Simulation summary

CuAlTe2 (I-42d, tetragonal) / r2SCAN (remark: without LO-TO splitting) / highest optical phonon frequency at Γ: 319 cm^-1
W2TiSi2C5 (R3m), +1% uniaxial strain along [0001] / PBEsol (remark: without LO-TO splitting) / highest optical phonon frequency at Γ: 769 cm^-1
TaTiPd2Cu2Al2 (P-4m2, tetragonal) / PBEsol (remark: without LO-TO splitting) / highest optical phonon frequency at Γ: 299 cm^-1
Mg2CdHgTe4 (P3m1), -1% biaxial strain in the (0001) plane / PBEsol (remark: without LO-TO splitting) / highest optical phonon frequency at Γ: 268 cm^-1
L12 FePt3, uniaxially strained by +1.5% along [110] / HSE06 (remark: not the ground state; without LO-TO splitting) / highest optical phonon frequency at Γ: 190 cm^-1
NaNO2 (C2, monoclinic) / HSE06 (remark: doubtful: it relaxed to a cell whose proportions differ from the given one's by over 8%; without LO-TO splitting) / highest optical phonon frequency at Γ: 1435 cm^-1; vs experiment: NaNO2 (ferroelectric, Imm2): highest zone-centre phonon = 1320 cm⁻¹ (298 K, nu1 internal mode, A1; only TO frequencies listed)
stannite Cu2HgGeTe4 / PBEsol (remark: without LO-TO splitting) / highest optical phonon frequency at Γ: 220 cm^-1
ordered In0.5Al0.5Bi (P-4m2, tetragonal), same cell size and shape as InAlSb2 / PBEsol+D3(BJ)-ATM+SOC (remark: without LO-TO splitting) / highest optical phonon frequency at Γ: 318 cm^-1
Fe4TiSi3 (P4/mmm, tetragonal) / r2SCAN (remark: without LO-TO splitting) / highest optical phonon frequency at Γ: 495 cm^-1
Pt2CuAl2 (P3m1) / EAM (force field) (remark: without LO-TO splitting) / highest optical phonon frequency at Γ: 326 cm^-1
KHBr2 (R-3m, rhombohedral) / vdW-DF2 (remark: doubtful: it relaxed to a cell whose proportions differ from the given one's by over 8%; without LO-TO splitting) / highest optical phonon frequency at Γ: 754 cm^-1
CoPtCu (Imm2, orthorhombic) / PBEsol (remark: without LO-TO splitting) / highest optical phonon frequency at Γ: 235 cm^-1
BeCdSe2 (Cm, monoclinic) / r2SCAN (remark: without LO-TO splitting) / highest optical phonon frequency at Γ: 495 cm^-1
rhombohedral LaAlO3 (R-3c, rhombohedral), (0001) in-plane biaxial strain of -3% / r2SCAN (remark: without LO-TO splitting) / highest optical phonon frequency at Γ: 831 cm^-1
WMoIrRu (Pmmm, orthorhombic) / PBEsol (remark: without LO-TO splitting) / highest optical phonon frequency at Γ: 208 cm^-1
MgRuIn (Pmmm) / HSE06 (remark: without LO-TO splitting) / highest optical phonon frequency at Γ: 310 cm^-1